Simulation summary

AM05 predicts that ordered Ba0.25Sr0.75O2 (No. 25) (remark: doubtful: it includes the strain energy of another functional's geometry) has a SrO2–BaO2 mixing energy (Pnma endmembers as reference) of 18.47 meV atom⁻¹.